Calculated properties

At the LDA level, a neutral Au-on-In antisite (site 2 of 3) in Pd4AuIn3 [P4/mmm] (32-atom cell) shows a N(E) within ~0.4 eV of E_F of 0.374 states/eV per atom.

According to HSE06, neutral Al on the Ir site (Al_Ir) in Ti3Ir2NiInAl2 [#38] (27-atom cell) has a N(E) within ~0.4 eV of E_F of 0.277 states/eV per atom.

According to PBEsol, 211 MAX phase Ta2AlC has a N(E) within ~0.4 eV of E_F of 0.322 states/eV per atom.

According to r2SCAN-L, Al incorporated on the Ga sublattice (Al_Ga) in Y2Ir3GaSi4 [#115] (1 in 4) has a N(E) within ~0.4 eV of E_F of 0.461 states/eV per atom.